First-principles data

[revPBE] BST50 (BaSrTi2O6) (R3m), Cl-on-O substitution (6-fold site), 1 in 18: calculated widest gap near the Fermi level = 1.867 eV, calculated gap between filled and empty levels = 0.000 eV [experiment: Ba0.5Sr0.5TiO3 (alloy, Pm-3m): optical gap = 3.05 eV (film, spin-coated at 5500 rpm on Si, annealed at 850 C, Tauc plot from reflectance)]
[HSEsol] 4H-germanium(0001) surface, 6.7 Å film, hydrogen-capped: calculated smallest direct gap = 1.235 eV